First-principles data

- HfZrO4 in Pc, no. 7, Sc–N defect pair (Sc_Hf–N_O), spin-1/2 center of approximate C1 symmetry in the +3 charge state, on the O site bonded to 2 Hf and 1 Zr (mean bond length 2.11 Å), polar o-phase, Hf and Zr ordered on alternate (001) planes: HSE06 net spin on all the Hf atoms 0.00 electrons, net spin on all the N atoms 0.57 electrons, net spin on all the O atoms 0.40 electrons, net spin on all the Sc atoms 0.01 electrons, net spin on all the Zr atoms 0.01 electrons
- ZnS in F-43m, no. 216, Mg replacing Zn at a full screw dislocation, Burgers vector 1/2⟨110⟩, line along ⟨110⟩, core structure: shuffle set, in the middle of a six-membered ring, one defect per 15.2 Å of line: r2SCAN (remark: this method missed its lab check in Si) binding energy to the dislocation (positive if they attract, Fermi level 0.12 eV above the valence band) 0.32 eV, binding energy to the dislocation (positive if they attract, Fermi level 2.52 eV above the valence band) 0.32 eV